Formula, Space group, Theory, Volume [Å³/atom]
orthorhombic Nb8Ga, "Fmmm, No. 69", HSE, 17.6
tetragonal Ca2OTe, "P4/nmm, No. 129", PET-OMat-S (machine-learned potential), 23.4